Computed values

r2SCAN predicts that IMo3Te3 [R-3] has a shear modulus G of 16 GPa and a Young's modulus (Y) of 41 GPa.

r2SCAN+rVV10 gives K2Ba4C12H7 [P-3m1] a shear modulus G of 49 GPa and a Young's modulus (Y) of 119 GPa.

r2SCAN gives KO3Zr4 [R-3m] a shear modulus G of 82 GPa and a Young's modulus (Y) of 204 GPa.

r2SCAN+U gives F4MnNi [P2_1/c] a shear modulus G of 48 GPa and a Young's modulus (Y) of 126 GPa.

r2SCAN predicts that Mg4NbRh4Zn [Cmmm] has a shear modulus G of 64 GPa and a Young's modulus (Y) of 158 GPa.

r2SCAN predicts that Co8Ir15Zn9 [P-6m2] has a shear modulus G of 117 GPa and a Young's modulus (Y) of 304 GPa.

r2SCAN+rVV10 predicts that H4Li2O6Te [C2/c] has a shear modulus G of 37 GPa and a Young's modulus (Y) of 90 GPa.

r2SCAN predicts that Co4Cu3Hf4Mg3Sb7 [R3] has a shear modulus G of 69 GPa and a Young's modulus (Y) of 171 GPa.

r2SCAN gives Sm2ZrS5 [Pnma] a shear modulus G of 47 GPa and a Young's modulus (Y) of 119 GPa.

r2SCAN+rVV10 predicts that As2BeSr2 [Pmmn] has a shear modulus G of 32 GPa and a Young's modulus (Y) of 79 GPa.

r2SCAN predicts that Os3Ti2W [P-3m1] has a shear modulus G of 118 GPa and a Young's modulus (Y) of 311 GPa.

r2SCAN predicts that Al4BiCu3O12 [Im-3] has a shear modulus G of 144 GPa and a Young's modulus (Y) of 357 GPa.

r2SCAN+D4 gives GaLa6Te5 [P-3m1] a shear modulus G of 26 GPa and a Young's modulus (Y) of 67 GPa.

r2SCAN gives Ge2Li2Th [I4/mmm] a shear modulus G of 46 GPa and a Young's modulus (Y) of 111 GPa.

r2SCAN+U gives CrO3Si [Pnma] a shear modulus G of 68 GPa and a Young's modulus (Y) of 178 GPa.

r2SCAN predicts that Co2FeSi6 [P-3m1] has a shear modulus G of 66 GPa and a Young's modulus (Y) of 176 GPa.